Simulation summary

Within a thermal average over PBEsol's bands (fitted to HSE06's, with spin-orbit coupling), ZnHfN$_{2}$ in P3m1 (carriers: electrons) is found to have a HSE06 conductivity effective mass of electrons of 0.875 m₀.